Calculated properties

α-cristobalite SiO2(101) surface with 4.9 single silanol groups per nm², band of the bend of OH bonded to Si (the higher in wavenumber of 2 such; one mode per cell) at the reacting site before the step O-Ru(C5H5)* + H2O → O-Ru(OH)* + CpH (earlier: RuCp2 binds at O-H and loses Cp as CpH), slab model with a cell area of 1.6 nm² by r²SCAN+rVV10 (remark: not checked against measurements) => IR intensity per cell from the dynamic dipole normal to the surface 54 km/mol